Formula & Symmetry & Case & Method & Electronic density of states near the Fermi level (within about 0.4 eV) [states/eV per atom] \\
\hline
CoFeCaC₂ & I4̄m2, #119 & B_C center, 25% B doping & HISS & 0.184 \\